crystal	symmetry	system	functional	remark	result	observed
HfO8Zr3	P-4m2	ε_biax = +2.25% in the (100) plane	PBE	-	volume 11.8 Å³/atom	-
trigonal Te	-	-	PET-MAD-S 1.6+D3(BJ) (machine-learned potential)	-	bulk modulus 22 GPa	bulk modulus 23 GPa (measurement temperature between 1 and 300 K)
Sc2SeTe2	-	sheet	PBE	doubtful	ionization energy 5.40 eV	-
Hf2N5Ti2Zr	I4/mmm	ε_biax = +0.75% in the (001) plane	PBE	-	density of states within about 0.2 eV of the Fermi level 0.407 states/eV per atom	-
NbWMo2S8	P3m1	+2% biaxial strain in the (0001) plane	PBE+D3(BJ)	-	lattice constant a 3.250 Å; lattice constant c 23.88 Å; density 5.514 g/cm³; mean distance to the nearest neighbour 2.431 Å; shortest distance from W to its first shell of neighbours 2.427 Å; longest distance from W to its first shell of neighbours 2.427 Å	-
NbO8W3	Cmmm	ε = +4.5% along [001], all other strain components zero	PBEsol	-	computed band gap 0.00 eV	-
TaW	Cmmm	-	PBEsol	-	density of states within about 0.2 eV of the Fermi level 0.743 states/eV per atom; mean Fermi velocity 6.527 10⁵ m/s	-
V4N	Pm-3m	-	LDA	-	density of states within about 0.2 eV of the Fermi level 1.298 states/eV per atom	-
Ge2MgO6Zn	R3	-	LDA	-	bulk modulus 197 GPa	-
AlGa5N6	R3	ε = +1% along [0001], all other strain components zero	PBEsol	-	computed band gap 2.16 eV	-
Ge3Pd8Si	P-6m2	cell parameters taken from Ni8Ge3Si	PBEsol	-	density of states within about 0.4 eV of the Fermi level 0.315 states/eV per atom	-
Ti2ZrN3	I4/mmm	-	PBEsol	-	density 6.162 g/cm³; mean distance to the nearest neighbour 2.086 Å; lattice constant a 3.079 Å; lattice constant c 13.02 Å; mean distance from the Ti site to its 6 nearest neighbours 2.168 Å	-